r2SCAN with semicore states run on amorphous InGaZnO4 of low density (5.53 g/cm³), Zn atom (bonded to 4 O at 1.94 to 2.00 Å), defect-free, quenched sample 1 (remark: such values missed their lab check; a learned potential made the glass) finished: ⁶⁷Zn quadrupole coupling constant (C_Q) = 16.0 MHz